Simulation summary

Mn2Br3Cl (space group C2/m) was studied in r2SCAN+U+rVV10, where its nearest neighbours (Mn–Cl) equals 2.56 Å and its nearest neighbours (Mn–Br) equals 2.66 Å.
Within r2SCAN+rVV10 with HSE06 band edges, a vacancy on the mercury sublattice in ordered Mg0.25Hg0.25Cd0.5S (space group I-42m) (Δμ at the growth limit of lowest defect ΔH_f) (remark: further charges may be stable) is found to have a formation energy with Fermi level at valence band top (charge +4) of 1.42 eV, a formation energy with Fermi level at valence band top (charge +3) of 1.51 eV, a formation energy with Fermi level at valence band top (charge +2) of 1.45 eV, a formation energy with Fermi level at valence band top (charge 0) of 2.83 eV, a formation energy with Fermi level at valence band top (charge -1) of 3.40 eV and a formation energy with Fermi level at valence band top (charge -2) of 4.63 eV.
The (010) surface of Sc5Ga3 (space group C2/m) (ending in 2 Sc over Sc) was studied in r2SCAN, where its work function equals 3.27 eV.
Within r2SCAN, a neutral Se vacancy in Nb2O2(Se2O5)(SeO3)2 (space group Pc) (site 2a at 0.67 0.07 0.78, Se-rich) is found to have a formation energy of 3.40 eV.
Within r2SCAN, an aluminum atom occupying a magnesium lattice site paired with hydrogen at an interstitial site in rock salt magnesium oxide is found to have a metastable transition level above valence band (+2/+1) of 4.11 eV and a metastable transition level above valence band (+1/0) of 2.90 eV.
Within r2SCAN with HSE06 band edges, an indium atom occupying a zirconium lattice site in ordered Hf0.5Zr0.5O2 (space group Cmmm) (remark: further charges may be stable) is found to have a unpaired electrons (charge 0) of 1 and a unpaired electrons (charge -1) of 0.00.
A chlorine atom occupying a sulfur lattice site paired with hydrogen at an interstitial site in 2H-molybdenum disulfide (space group P63/mmc) was studied in HSE06, where its transition level above valence band (+2/0) equals 0.56 eV, its transition level below conduction band (+2/0) equals 0.88 eV, its transition level above valence band (0/-1) equals 1.18 eV and its transition level below conduction band (0/-1) equals 0.26 eV.
Within HSE06, a (001)-oriented surface of Ba2Cu(OH)6 (barium hexahydroxocuprate(II)) (space group P21/c) (O-terminated, with 2 H, Cu, a half-occupied layer of H and O beneath, from the bulk band edges) is found to have an ionization energy of 6.08 eV.
Within r2SCAN with HSE06 band edges, interstitial Cr in ceria (CeO2) (space group Fm-3m) (remark: further charges may be stable) is found to have a zero phonon line (electron capture at charge +4) of 1.97 eV, a relaxation energy (electron capture at charge +4) of 0.64 eV, a mean phonon energy (electron capture at charge +4) of 44 meV, a lower bound on the Huang Rhys factor (electron capture at charge +4) of 14.7, a classical barrier to nonradiative capture (electron capture at charge +4) of 0.68 eV and an emission peak if radiative (electron capture at charge +4) of 1.32 eV.
A beryllium atom occupying a boron lattice site paired with a vacancy on the boron sublattice in cubic boron arsenide (space group F-43m) was studied in HSE06, where its net spin moment (charge -1) equals 1 μB, its net spin moment (charge -2) equals 0 μB and its net spin moment (charge -3) equals 1 μB.
A lanthanum atom occupying a calcium lattice site in CaSi(BO3)2 (space group R-3) was studied in r2SCAN with HSE06 band edges, where its zero phonon line (hole capture at charge 0) equals 6.52 eV, its relaxation energy (hole capture at charge 0) equals 1.99 eV, its mean phonon energy (hole capture at charge 0) equals 95 meV, its lower bound on the Huang Rhys factor (hole capture at charge 0) equals 20.9, its classical barrier to nonradiative capture (hole capture at charge 0) equals 2.57 eV and its emission peak if radiative (hole capture at charge 0) equals 4.53 eV.
Within r2SCAN+U, the (001) surface of HoFeO3 (space group Pnma) (ending in O over 2 O and Ho) (remark: 4f levels left out) is found to have a theoretical gap at face of 2.51 eV.
Within r2SCAN, the beta-cobalt aluminide(111) surface (terminated by a half-occupied layer of Co, with Al beneath) is found to have an outer atoms move out from slab middle (Co) of -0.25 Å.
Within r2SCAN, the (10-10) surface of La2Pd4InGa (space group P-3m1) (ending in half a plane of InGa over LaPd2) is found to have a surface energy of 1.17 J/m².
Within r2SCAN, the Y2Ir3Al(10-11) surface (space group R-3m) (terminated by a half-occupied layer of Ir, with Y beneath) is found to have a work function of 3.13 eV.
Within HSE06, the Ag2ZnSiO4(011) surface (space group Pc) (terminated by a half-occupied layer of Ag, with ZnO beneath, from the bulk band edges) is found to have an ionization energy of 7.20 eV.